| crystal | symmetry | case | functional | remark | result |
|---|---|---|---|---|---|
| wurtzite GaN | P63mc | interstitial W, net spin 1 μB at charge +3 and 2 μB at charge +2, in a metastable form at charge +3 | DD-r2SCAN | such values missed their lab check | energy released on relaxing charge state +3 from the equilibrium geometry of charge state +2 to its own 0.62 eV; electron–phonon coupling strength (Huang–Rhys factor) in charge state +3, from the geometry of charge state +2 16; effective phonon energy ħΩ in charge state +3, along the +3/+2 configuration coordinate 34 meV; energy released on relaxing charge state +2 from the equilibrium geometry of charge state +3 to its own 0.70 eV; electron–phonon coupling strength (Huang–Rhys factor) in charge state +2, from the geometry of charge state +3 18; effective phonon energy ħΩ in charge state +2, along the +3/+2 configuration coordinate 34 meV |
| low quartz (silica) | - | complex of As substituting for Si and an O-site vacancy, net spin 1 μB at charge +2 and 0 μB at charge +1, in a metastable form at charge +2 | DD-r2SCAN | such values missed their lab check | energy released on relaxing charge state +2 from the equilibrium geometry of charge state +1 to its own 1.42 eV; electron–phonon coupling strength (Huang–Rhys factor) in charge state +2, from the geometry of charge state +1 40; effective phonon energy ħΩ in charge state +2, along the +2/+1 configuration coordinate 29 meV; energy released on relaxing charge state +1 from the equilibrium geometry of charge state +2 to its own 1.73 eV; electron–phonon coupling strength (Huang–Rhys factor) in charge state +1, from the geometry of charge state +2 43; effective phonon energy ħΩ in charge state +1, along the +2/+1 configuration coordinate 34 meV |
| indium phosphide (InP) | - | Ir substituting for In, net spin 0 μB at charge +2 and 1 μB at charge +1 | HISS | such values missed their lab check | energy released on relaxing charge state +2 from the equilibrium geometry of charge state +1 to its own 0.21 eV; electron–phonon coupling strength (Huang–Rhys factor) in charge state +2, from the geometry of charge state +1 12; effective phonon energy ħΩ in charge state +2, along the +2/+1 configuration coordinate 16 meV; energy released on relaxing charge state +1 from the equilibrium geometry of charge state +2 to its own 0.22 eV; electron–phonon coupling strength (Huang–Rhys factor) in charge state +1, from the geometry of charge state +2 12; effective phonon energy ħΩ in charge state +1, along the +2/+1 configuration coordinate 17 meV |
| zinc-blende GaAs | F-43m | Cr on Ga's site, net spin 2 μB at charge +1 and 3 μB at charge 0 | HISS | may be a broken-symmetry spin state; such values missed their lab check | energy released on relaxing charge state +1 from the equilibrium geometry of charge state 0 to its own 0.13 eV; electron–phonon coupling strength (Huang–Rhys factor) in charge state +1, from the geometry of charge state 0 9.8; effective phonon energy ħΩ in charge state +1, along the +1/0 configuration coordinate 12 meV; energy released on relaxing charge state 0 from the equilibrium geometry of charge state +1 to its own 0.15 eV; electron–phonon coupling strength (Huang–Rhys factor) in charge state 0, from the geometry of charge state +1 10; effective phonon energy ħΩ in charge state 0, along the +1/0 configuration coordinate 13 meV |
| 4H-silicon carbide | - | Ir substituting for Si, on the hexagonal site of Si, net spin 2 μB at charge -1 and 3 μB at charge -2 | HISS | such values missed their lab check | energy released on relaxing charge state -1 from the equilibrium geometry of charge state -2 to its own 0.32 eV; electron–phonon coupling strength (Huang–Rhys factor) in charge state -1, from the geometry of charge state -2 4.2; effective phonon energy ħΩ in charge state -1, along the -1/-2 configuration coordinate 66 meV; energy released on relaxing charge state -2 from the equilibrium geometry of charge state -1 to its own 0.32 eV; electron–phonon coupling strength (Huang–Rhys factor) in charge state -2, from the geometry of charge state -1 4.2; effective phonon energy ħΩ in charge state -2, along the -1/-2 configuration coordinate 67 meV |
| silicon (Si) | - | Nb interstitial defect, net spin 2 μB at charge +1 and 1 μB at charge 0 | DFT (r2SCAN) | such values missed their lab check | energy released on relaxing charge state +1 from the equilibrium geometry of charge state 0 to its own 0.07 eV; electron–phonon coupling strength (Huang–Rhys factor) in charge state +1, from the geometry of charge state 0 2.7; effective phonon energy ħΩ in charge state +1, along the +1/0 configuration coordinate 24 meV; energy released on relaxing charge state 0 from the equilibrium geometry of charge state +1 to its own 0.07 eV; electron–phonon coupling strength (Huang–Rhys factor) in charge state 0, from the geometry of charge state +1 2.7; effective phonon energy ħΩ in charge state 0, along the +1/0 configuration coordinate 25 meV |
| zircon-type hafnium silicate | - | P substituting for Si, net spin 1 μB at charge -2 and 0 μB at charge -3 | HISS | one charge is never the lowest (negative U); it has rearranged away from the named sites; such values missed their lab check | energy released on relaxing charge state -2 from the equilibrium geometry of charge state -3 to its own 2.34 eV; energy released on relaxing charge state -3 from the equilibrium geometry of charge state -2 to its own 2.26 eV |
| β-gallium oxide | - | As substituting for O, on the O site with 3 Ga neighbours at a mean 1.87 Å, net spin 0 μB at charge +1 and 1 μB at charge 0, in a metastable form at charge 0 | DFT (r2SCAN) | one charge is never the lowest (negative U); such values missed their lab check | energy released on relaxing charge state +1 from the equilibrium geometry of charge state 0 to its own 1.57 eV; electron–phonon coupling strength (Huang–Rhys factor) in charge state +1, from the geometry of charge state 0 30; effective phonon energy ħΩ in charge state +1, along the +1/0 configuration coordinate 48 meV; effective phonon energy ħΩ in charge state 0, along the +1/0 configuration coordinate 30 meV |
| monoclinic hafnium oxide | P2₁/c | Hf self-interstitial, net spin 1 μB at charge +3 and 0 μB at charge +2 | DFT (r2SCAN) | such values missed their lab check | energy released on relaxing charge state +3 from the equilibrium geometry of charge state +2 to its own 0.79 eV; electron–phonon coupling strength (Huang–Rhys factor) in charge state +3, from the geometry of charge state +2 26; effective phonon energy ħΩ in charge state +3, along the +3/+2 configuration coordinate 23 meV; energy released on relaxing charge state +2 from the equilibrium geometry of charge state +3 to its own 0.70 eV; electron–phonon coupling strength (Huang–Rhys factor) in charge state +2, from the geometry of charge state +3 23; effective phonon energy ħΩ in charge state +2, along the +3/+2 configuration coordinate 21 meV |
| zinc-blende SiGe | F4̄3m | complex of B substituting for Ge and a Si-site vacancy, an ordered alloy, net spin 0 μB at charge +1 and 1 μB at charge 0 | HISS | such values missed their lab check | energy released on relaxing charge state +1 from the equilibrium geometry of charge state 0 to its own 0.17 eV; electron–phonon coupling strength (Huang–Rhys factor) in charge state +1, from the geometry of charge state 0 17; effective phonon energy ħΩ in charge state +1, along the +1/0 configuration coordinate 10 meV; energy released on relaxing charge state 0 from the equilibrium geometry of charge state +1 to its own 0.08 eV; electron–phonon coupling strength (Huang–Rhys factor) in charge state 0, from the geometry of charge state +1 8.6; effective phonon energy ħΩ in charge state 0, along the +1/0 configuration coordinate 10 meV |
| IGZO (InGaZnO₄) | P2/m | S substituting for O, with its cations ordered, on the O site with 1 Ga + 3 In neighbours at a mean 2.15 Å, net spin 0 μB at charge +6 and 1 μB at charge +5, in a metastable form at charge +6 | DD-r2SCAN | it has rearranged away from the named sites; the same atoms are lower as another defect; one charge is never the lowest (negative U); an unsure charge correction; from an extrapolated curve; such values missed their lab check | energy released on relaxing charge state +5 from the equilibrium geometry of charge state +6 to its own 1.88 eV; electron–phonon coupling strength (Huang–Rhys factor) in charge state +5, from the geometry of charge state +6 66 |
| β-Si3N4 | P63/m | Rh on Si's site, net spin 0 μB at charge +1 and 1 μB at charge 0 | DFT (r2SCAN) | such values missed their lab check | energy released on relaxing charge state +1 from the equilibrium geometry of charge state 0 to its own 0.58 eV; electron–phonon coupling strength (Huang–Rhys factor) in charge state +1, from the geometry of charge state 0 11; effective phonon energy ħΩ in charge state +1, along the +1/0 configuration coordinate 39 meV; energy released on relaxing charge state 0 from the equilibrium geometry of charge state +1 to its own 0.64 eV; electron–phonon coupling strength (Huang–Rhys factor) in charge state 0, from the geometry of charge state +1 12; effective phonon energy ħΩ in charge state 0, along the +1/0 configuration coordinate 42 meV |
| bixbyite indium oxide | - | Cr substituting for In, on the In site with 6 O neighbours at a mean 2.18 Å, net spin 2 μB at charge +1 and 3 μB at charge 0, in a metastable form at charge +1 | DFT (r2SCAN) | from an extrapolated curve; such values missed their lab check | energy released on relaxing charge state +1 from the equilibrium geometry of charge state 0 to its own 0.69 eV; electron–phonon coupling strength (Huang–Rhys factor) in charge state +1, from the geometry of charge state 0 13 |
| zinc oxide (ZnO) | - | N substituting for O, net spin 1 μB at charge 0 and 0 μB at charge -1 | DD-r2SCAN | this level is far from its measurements; such values missed their lab check | energy released on relaxing charge state 0 from the equilibrium geometry of charge state -1 to its own 0.75 eV; electron–phonon coupling strength (Huang–Rhys factor) in charge state 0, from the geometry of charge state -1 21; effective phonon energy ħΩ in charge state 0, along the 0/-1 configuration coordinate 29 meV; energy released on relaxing charge state -1 from the equilibrium geometry of charge state 0 to its own 0.88 eV; electron–phonon coupling strength (Huang–Rhys factor) in charge state -1, from the geometry of charge state 0 22; effective phonon energy ħΩ in charge state -1, along the 0/-1 configuration coordinate 36 meV |
| HZO (HfZrO₄) | Pc | Pt substituting for Hf, net spin 0 μB at charge -2 and 1 μB at charge -3, in a metastable form at charge -3 | DD-r2SCAN | one charge is never the lowest (negative U); such values missed their lab check | energy released on relaxing charge state -2 from the equilibrium geometry of charge state -3 to its own 1.55 eV; electron–phonon coupling strength (Huang–Rhys factor) in charge state -2, from the geometry of charge state -3 31; effective phonon energy ħΩ in charge state -2, along the -2/-3 configuration coordinate 47 meV; energy released on relaxing charge state -3 from the equilibrium geometry of charge state -2 to its own 1.37 eV; electron–phonon coupling strength (Huang–Rhys factor) in charge state -3, from the geometry of charge state -2 32; effective phonon energy ħΩ in charge state -3, along the -2/-3 configuration coordinate 38 meV |
| α-alumina | R3̄c | Ru substituting for Al, net spin 0 μB at charge -1 and 1 μB at charge -2 | DFT (r2SCAN) | one charge is never the lowest (negative U); such values missed their lab check | energy released on relaxing charge state -1 from the equilibrium geometry of charge state -2 to its own 1.68 eV; electron–phonon coupling strength (Huang–Rhys factor) in charge state -1, from the geometry of charge state -2 24; effective phonon energy ħΩ in charge state -1, along the -1/-2 configuration coordinate 64 meV; effective phonon energy ħΩ in charge state -2, along the -1/-2 configuration coordinate 57 meV; full width at half maximum of the emission band at 0 K for hole capture at charge -2 0.80 eV |
| monoclinic zirconia | - | Si substituting for Zr, net spin 0 μB at charge 0 and 1 μB at charge -1, in a metastable form at charge 0 | DD-r2SCAN | such values missed their lab check | energy released on relaxing charge state 0 from the equilibrium geometry of charge state -1 to its own 2.02 eV; electron–phonon coupling strength (Huang–Rhys factor) in charge state 0, from the geometry of charge state -1 42; effective phonon energy ħΩ in charge state 0, along the 0/-1 configuration coordinate 45 meV; effective phonon energy ħΩ in charge state -1, along the 0/-1 configuration coordinate 26 meV |
| diamond-cubic Ge | Fd-3m | I on Ge's site | DD-RSH-CAM | an unsure finite-size correction; unreliable, as a larger cell changes the relaxation energy greatly; this method missed its lab check on levels | lattice relaxation energy for hole capture by the 0 charge state 0.03 eV |